Calculated properties

crystal	space group	functional	states at the Fermi level [per eV per atom]
Ba4CaTa3O12	Im-3m	DFT-r2SCAN	0.27
hR6-CaSi2	-	DFT-r2SCAN	0.15
BaPd3Al5	Cmcm	DFT-r2SCAN	0.41
La2NiGe	Pnma	DFT-r2SCAN	0.58
ScPdPtCu	I-4m2	DFT-r2SCAN	0.28
Ba3YPd2O9	P6_3/mmc	DFT-r2SCAN	0.47
SrPd4Bi2	P4_2/mnm	DFT-r2SCAN	0.41
Mg6AuAl2	P-62m	DFT-r2SCAN	0.38
Mg3Sb	Pm-3m	DFT-r2SCAN	0.37
Cu2MnSn	Fm-3m	DFT-r2SCAN	0.25
Li2AgMnCl6	P1	r2SCAN+U	0.15
YCoNi	Imma	DFT-r2SCAN	0.71
Hf2Pt9In	P4/mmm	DFT-r2SCAN	0.35
Rh5IrGa6	Immm	DFT-r2SCAN	0.36
Co3PdSe8	C2/m	r2SCAN+rVV10	0.52
Cu6Zn2Ge	P-1	DFT-r2SCAN	0.26
YMg2Pt2	Cmc2_1	DFT-r2SCAN	0.43
Fe2Ni6Ga	C2/m	DFT-r2SCAN	0.72
W3Mo4	I4/mmm	DFT-r2SCAN	0.52
Y2CoRuGa	Imm2	DFT-r2SCAN	0.64
TiPtZn2	P21/m	DFT-r2SCAN	0.39
LuCo3B2	P6/mmm	DFT-r2SCAN	0.35
BaCaNiZn	R3m	r2SCAN+rVV10	0.60
Y4ScAl5	P4/mmm	DFT-r2SCAN	0.34